Computed values

compound, space group, method, volume [Å³/atom]
NaAl4W3Re4O27, Pc, r2SCAN meta-GGA, 13
ScIn2S4, Cmmm, r2SCAN+rVV10, 22
ruthenium indium antimonide Ru₃In₂Sb₅, "I4/mmm, no. 139", r2SCAN+rVV10, 21
tantalum tungsten osmium antimonide Ta₈WOsSb₂, "P4̄m2, no. 115", r2SCAN+rVV10, 18